DFT results

Task: estimate the r2SCAN result for a (11-20) film of NbRuCo (≈8-Å-thick layer).
Answer: average DOS within approximately ±0.2 eV of the Fermi level 0.744 states/eV per atom

Task: estimate the optB88-vdW result for the (100) surface of SnHg3S4 [I-42m] (9.0 Å film).
Answer: calculated band-gap energy 0.0 eV

Task: estimate the LDA result for Zn substituting for Ge in CoNi5Ge2 [Pbam] (1 out of 8) (remark: doubtful: it includes the strain energy of another functional's geometry).
Answer: ΔE_sub 0.7 eV

Q: What does r2SCAN give for InPd4Bi2Sb [Imm2]?
A: The ρ is 10.48 g cm⁻³, the average nearest-neighbor distance is 2.752 Å, the lattice constant a is 4.165 Å, the cell parameter along the b axis is 11.50 Å, the lattice constant c is 7.149 Å and the mean interatomic distance between antimony and its 6 nearest neighbouring atoms is 2.738 Å.

Task: estimate the HSE06 result for S substituting for O in NaGaGeO4 [I-4] (1 out of 20).
Answer: lattice constant a 5.132 Å, lattice constant c 7.916 Å, average nearest-neighbor distance at the 2-coordinate dopant site 2.222 Å and relative change in mean atomic volume 2.488 %

Task: estimate the r²SCAN+rVV10 result for a MgFe2(10-10) slab [P6_3/mmc] (thickness t = 4.1 Å).
Answer: average DOS within approximately ±0.2 eV of the Fermi level 0.792 states/eV per atom, spin polarization near the Fermi level -62.50 % and highest spin magnetic moment among all atomic sites 3.017 μ_B

Task: estimate the N12-SX result for a MgAl2GeN4(100) slab [I-42m] (thickness t = 11.3 Å).
Answer: IP 6.5 eV

Task: estimate the HSE06 result for Er substituting for Al in Rh2O3(II)-type alumina (1 out of 16) (remark: doubtful).
Answer: calculated largest energy gap near the Fermi level 6.872 eV
In experiments on undoped Al2O3 (sapphire, R-3c), the band gap is 9.25 eV.